First-principles data

formula & space group & method & maximum co-polarised NLO coefficient d in the static limit [pm/V] & static powder d$_{eff}$ [pm/V] \\
\hline
Ga$_8$Te$_7$Se$_5$ & Pm & r²SCAN, static, by perturbation theory & 19.99 & 10.20 \\
Cs8Zn3BeTi4O16 & C2 & r²SCAN, static, by perturbation theory & 6.11 & 4.43 \\
alpha-LiSiON & - & r²SCAN, static, by perturbation theory & 0.41 & 0.32 \\
CsAlTiO$_4$ & F$\bar{4}$3m & r²SCAN, static, by perturbation theory & 4.41 & 3.23 \\